Q: What does DFT (PBEsol) give for cubic BTO in Pm-3m?
A: The bulk modulus is 179 GPa.
Experimentally, it has a bulk modulus of 200 GPa (cubic perovskite).